Task: estimate the r2SCAN+U result for MgFe3Cr2V(PO4)6 (space group No. 1).
Answer: heat of formation -2.3 eV per atom

Q: What does DFT-r2SCAN give for Sr3YRhO6 (space group No. 167)?
A: The average net Bader charge per Sr atom is 1.58 e, the average net Bader charge per Y atom is 2.09 e, the average net Bader charge per Rh atom is 1.18 e and the average net Bader charge per O atom is -1.34 e.

Q: What does r2SCAN shifted to the HSE06 gap give for (NH4)2In2B2P4O16(OH)2 (space group No. 2)?
A: The photon energy at which the direct absorption coefficient reaches 1 μm⁻¹ is 7.02 eV, the theoretical onset energy in excess of the band gap Eg is 0.70 eV, the photon energy at which the direct absorption coefficient reaches 10 μm⁻¹ is 7.71 eV, the direct absorption coefficient at 589 nm is 0.00 per μm and the ideal solar cell efficiency for a 0.5 μm thick absorber with direct absorption only is 0.0 %.

Task: estimate the r2SCAN+rVV10 result for Ba9Sb3N2 (space group P-3m1).
Answer: density of electronic states at εF 0.48 per eV per atom

Q: What does DFT-r2SCAN give for Hf3V8Al (space group R3m)?
A: The heat of formation is 0.0 eV per atom.

Task: estimate the DFT-r2SCAN result for SrIrAl4Si2 (space group No. 123).
Answer: NN Si–Si separation 2.40 Å, distance between the nearest iridium and aluminum atoms 2.52 Å and distance between the nearest strontium and silicon atoms 3.21 Å

Task: estimate the DFT-r2SCAN result for ScMgCo4 (space group No. 216).
Answer: L* (CIELAB colour) 82, CIELAB a* (+ red, − green) 5, b* value 3 and C*ab 6

Q: What does DFT-r2SCAN give for Mn2Co2NiRhAl2 (space group No. 115)?
A: The optical dielectric constant (real part, 633 nm) is 11 and the Im(ε) at 633 nm is 22.

Q: What does DFT-HSE06 give for Ba2PN3 (space group No. 2)?
A: The theoretical band gap Eg is 2.9 eV.

Q: What does r2SCAN+rVV10 give for CsGdPo2 (space group No. 166)?
A: The 6p-projected electron count per Po site in the occupied bands is 4.8 and the centre of gravity of the occupied Po 6p states with respect to the top of the valence band is -1.60 eV.

Q: What does DFT-HSE06 give for CsKH4 (space group P1)?
A: The theoretical band gap Eg is 3.7 eV.

Task: estimate the DFT-r2SCAN result for HfZr2Fe2Pd2As4 (space group No. 6).
Answer: density of electronic states at εF 0.17 per eV per atom

Q: What does DFT-r2SCAN give for LaIr2Sn4 (space group Pnma)?
A: The atomic volume is 22 Å³/atom.

Q: What does r2SCAN+rVV10 give for CaPaBr6 (space group No. 12)?
A: The 6d-projected electron count per Pa site in the occupied bands is 2.2, the 5f-projected electron count per Pa site in the occupied bands is 1.8, the centre of gravity of the occupied Pa 5f states with respect to the top of the valence band is -1.29 eV, the 4p-projected electron count per Br site in the occupied bands is 5.4 and the centre of gravity of the occupied Br 4p states with respect to the top of the valence band is -3.35 eV.

Task: estimate the DFT-r2SCAN result for MgCu5In2 (space group P4/mmm).
Answer: average Bader volume per Mg atom 5.6 Å^3, average Bader volume per Cu atom 14.9 Å^3 and average Bader volume per In atom 18.8 Å^3

Q: What does DFT-r2SCAN give for LaYPd (space group No. 14)?
A: The volume-normalised absorption cross-section of a small spherical particle in water over 400–700 nm is 24 μm²/μm³ and the volume-normalised absorption cross-section of a small spherical particle in water over 700–1350 nm is 4.8 μm²/μm³.

Q: What does r2SCAN+rVV10 shifted to the HSE06 gap give for ScUBr6 (space group No. 12)?
A: The refractive index at 589 nm in a direction 56° from the a axis is 2.23, the refractive index at 589 nm in a direction 30° from the b axis is 2.02 and the refractive index at 589 nm at 33° to the c axis is 2.70.

Task: estimate the DFT-r2SCAN result for Mn2FeGaN (space group No. 12).
Answer: C46 9.6 GPa

Q: What does r2SCAN+U give for RbNiSbF6 (space group No. 143)?
A: The Vzz at the Rb nucleus is -3.39 ×10²¹ V/m², the EFG asymmetry parameter η at the Rb site is 0.00, the magnitude of the Rb quadrupole coupling constant is 10.9 MHz, the highest NQR transition frequency for Rb is 5.47 MHz, the Vzz at the Ni nucleus is 0.63 ×10²¹ V/m² and the EFG asymmetry parameter η at the Ni site is 0.00.

Q: What does DFT-r2SCAN give for Y2Zr2O7 (space group No. 12)?
A: The C46 is 20.3 GPa.

Task: estimate the DFT-r2SCAN result for Ca2Pt7ZnP3 (space group No. 119).
Answer: average Bader volume per Ca atom 12.1 Å^3, average Bader volume per Pt atom 19.7 Å^3, average Bader volume per Zn atom 10.5 Å^3 and average Bader volume per P atom 14.6 Å^3

Task: estimate the DFT-r2SCAN result for Sc5Ir (space group C2/m).
Answer: net magnetic moment μ 0.0 μB per atom

Task: estimate the DFT-r2SCAN result for Os2B3 (space group P63/mmc).
Answer: imaginary part of the interband dielectric function at 3 eV 13 and imaginary part of the interband dielectric function at 5 eV 18

Task: estimate the DFT-r2SCAN result for CaPd6Sb4 (space group No. 187).
Answer: optical dielectric constant (real part, 633 nm) -5.5 and Im(ε) at 633 nm 12

Task: estimate the DFT-r2SCAN result for Bi2CdGeO6 (space group No. 14).
Answer: 6s-projected electron count per Bi site in the occupied bands 1.7, centre of gravity of the occupied Bi 6s states with respect to the top of the valence band -8.13 eV, 6p-projected electron count per Bi site in the occupied bands 1.4, centre of gravity of the occupied Bi 6p states with respect to the top of the valence band -3.38 eV, 4d-projected electron count per Cd site in the occupied bands 9.9 and centre of gravity of the occupied Cd 4d states with respect to the top of the valence band -6.41 eV

Task: estimate the r2SCAN+rVV10 result for SnTe2Se6 (space group No. 12).
Answer: Pugh's ductility index (B/G) 1.82, vl 3.03 km s⁻¹, transverse wave speed cT 1.70 km s⁻¹, Debye-averaged speed of sound 1.90 km s⁻¹, Debye temp. 187 K and κ_min 0.39 W/m-K

Q: What does DFT-r2SCAN give for RaCo2N2 (space group No. 140)?
A: The magnitude of the spin contribution to the cobalt magnetic moment in the presence of SOC is 0.72 μB.

Task: estimate the DFT-r2SCAN result for Na8VAs4 (space group No. 227).
Answer: N_3d(EF) of V in states/(eV·V atom) 1.24, N_4s(EF) of As in states/(eV·As atom) 0.012 and N_4p(EF) of As in states/(eV·As atom) 0.15

Q: What does DFT-r2SCAN give for Ti2Nb (space group No. 59)?
A: The average Bader volume per Ti atom is 14.1 Å^3 and the average Bader volume per Nb atom is 24.5 Å^3.

Task: estimate the r2SCAN+rVV10 result for KSn2Br5 (space group No. 140).
Answer: Pugh's ductility index (B/G) 1.64, vl 2.58 km s⁻¹, transverse wave speed cT 1.50 km s⁻¹, Debye-averaged speed of sound 1.66 km s⁻¹, Debye temp. 158 K and κ_min 0.32 W/m-K

Q: What does r2SCAN+rVV10 give for CsPbBiI6 (space group No. 149)?
A: The hole eff. mass (ab plane) is 5.3 m_0 and the c-axis hole effective mass is 3.7 m_0.

Q: What does DFT-r2SCAN give for Y2Pd2Sn (space group No. 71)?
A: The Vzz at the Y nucleus is 3.54 ×10²¹ V/m², the EFG asymmetry parameter η at the Y site is 0.02, the Vzz at the Pd nucleus is 17.5 ×10²¹ V/m², the EFG asymmetry parameter η at the Pd site is 0.10, the magnitude of the Pd quadrupole coupling constant is 279 MHz and the highest NQR transition frequency for Pd is 83.5 MHz.